DFT results

DFT-PBEsol gives Al2AsP in No. 160 (1/1 superlattice) a K0 of 79 GPa. PET-MAD-S 1.6 (machine-learned potential) predicts that Ba2Ag2BiAs in P-6m2 (1 + 1 superlattice) has a K0 of 41 GPa.